1. cubic BP (110)/orthorhombic RbO (011) stack: r2SCAN+rVV10 work of separation 0.505 J/m², shortest distance across 3.44 Å, interface dipole 3.03 eV
2. Fm-3m Rh(111) on P-3m1 TiS2(0001): r2SCAN+rVV10 (remark: this method failed a lab check: work of separation) work of separation 1.75 J/m²
3. P4/nmm Ba2OTe(001) on P3221 SiO2(01-11): r2SCAN+rVV10 shortest distance across 2.49 Å
4. Fm-3m NbN(100) on P42/mnm SnO2(100): r2SCAN+rVV10 with HSE06 band edges (remark: this method failed a lab check: a barrier's change between two metals on one substrate) electron barrier -0.398 eV, hole barrier 3.25 eV
5. NaCl-type InTe (110)/monoclinic Ba2TiO4 (10-1) stack: r2SCAN+rVV10 (remark: this method failed a lab check: work of separation) work of separation 0.825 J/m²
6. face-centered cubic Pt (111)/cubic LaSb (100) stack: r2SCAN+rVV10 work of separation 2.72 J/m², shortest distance across 2.67 Å, contact potential 1.98 eV
7. junction between β-AlGaO3 and β-Ga2O3, (−201) orientation, at the in-plane lattice constant of β-Ga2O3: a dielectric-dependent hybrid + SOC (remark: this method failed a lab check: barrier for holes) hole barrier from the first layer into the second -0.154 eV
8. chalcopyrite CuBS2 (101)/triclinic HfZrO4 (001) [baddeleyite (001)] stack: r2SCAN+rVV10 work of separation 0.921 J/m², shortest distance across 1.87 Å, interface dipole 0.128 eV
9. C11b TaNi2 (112)/rhombohedral Ni3S2 (10-11) stack: r2SCAN+rVV10 work of separation 3.23 J/m², shortest distance across 2.19 Å, contact potential -1.19 eV
10. junction between KTaO3 and KNbO3, (001) orientation, at the in-plane lattice constant of SrZrO3: a dielectric-dependent hybrid + SOC hole barrier from the first layer into the second -0.209 eV, calculated first layer's gap 3.53 eV, calculated second layer's gap 2.67 eV
11. monoclinic Co2Al9 (101)/cuprite Cu2O (111) stack: r2SCAN+rVV10 (remark: this method failed a lab check: work of separation) work of separation 2.43 J/m²
12. fcc Cu (110)/monoclinic Cu2GeS3 (010) stack: r2SCAN+rVV10 (remark: this method failed a lab check: work of separation) work of separation 1.93 J/m²
13. Pnma BaCu2S2(001) on F-43m InP(110): r2SCAN+rVV10 work of separation 1.06 J/m², shortest distance across 2.22 Å, interface dipole 0.00459 eV
14. tetragonal RbN3 (112) grown on tetragonal CuGaTe2 (110): r2SCAN+rVV10 with HSE06 band edges valence offset (film less substrate) -2.65 eV, conduction offset (film less substrate) 1.71 eV
15. cubic Rb2S (111) grown on trigonal Ge2Sb2Te5 (0001): r2SCAN+rVV10 with HSE06 band edges valence offset (film less substrate) -0.172 eV, conduction offset (film less substrate) 2.45 eV
16. cubic Cu3Au (100)/trigonal Mg4Ta2O9 (0001) stack, fit 2: r2SCAN+rVV10 shortest distance across 2.18 Å, interface dipole 2.05 eV
17. cubic Rb2O (111)/orthorhombic MoO3 (100) stack: r2SCAN+rVV10 work of separation 0.988 J/m², shortest distance across 2.79 Å, interface dipole -4.98 eV
18. Fm-3m Pd(111) on P63/mmc AuSn(0001), fit 2: r2SCAN+rVV10 shortest distance across 2.47 Å
19. bilayer Td-MoTe2: r2SCAN+rVV10 normal stiffness 44.2 GPa/nm, shear stiffness 15.6 GPa/nm, gap between the layers' outermost nuclei 3.04 Å
20. junction between BaSnO3 and BaHf0.5Ti0.5O3, (001) orientation, at the in-plane lattice constant of BaSnO3: a dielectric-dependent hybrid + SOC hole barrier from the first layer into the second -0.449 eV, calculated first layer's gap 3.03 eV, calculated second layer's gap 4.13 eV
21. cubic SrF2 (110)/rhombohedral BaTiO3 (11-20) stack, fit 2: r2SCAN+rVV10 work of separation 0.908 J/m², shortest distance across 2.06 Å, interface dipole -1.33 eV
22. γ-Li3PO4 (101) grown on cubic InP (100): r2SCAN+rVV10 with HSE06 band edges valence offset (film less substrate) -3.61 eV, conduction offset (film less substrate) 2.98 eV
23. face-centered cubic Al (110)/orthorhombic Ag2GeS3 (100) stack: r2SCAN+rVV10 with HSE06 band edges (remark: this method failed a lab check: a barrier's change between two metals on one substrate) electron barrier 0.375 eV, hole barrier 1.25 eV
24. AuZnAl [#70]: r2SCAN meta-GGA net magnetic moment 0.0 μB per atom